| crystal | symmetry | theory | result |
|---|---|---|---|
| orthorhombic Mg4STe3 | Amm2, no. 38 | DFT (LDA) | transverse speed of sound in a polycrystal 1.938 km/s; elastic Debye temperature 210.4 K |
| GaAl3N3As | Cm | hybrid DFT (HSE06) | theoretical band gap 0.00 eV |